{"compound": "CN3Zr4", "space_group": "C2/m", "system": "S_N (site 2 of 2), dopant: S, 8.33%", "method": "r2SCAN", "remark": "doubtful: the average over energy may be far from the value at the Fermi level itself, and can even change the other way", "density of states within about 0.4 eV of the Fermi energy [states/eV per atom]": 0.267}